First-principles data

hafnium oxide, lattice Hf atom given an initial recoil energy, monoclinic baddeleyite, a < b < c, β = 99°, 7-fold coordinated by O, 192-atom cell at 0 K, recoil about 3° off [010] and 38° from the nearest bond direction, path passing 1.3 Å from the O atom 1.6 Å ahead, single trajectory at 42.8 eV recoil energy / r2SCAN (remark: not checked against measurements) / potential energy over the perfect crystal's (at the trajectory's highest frame) 29.35 eV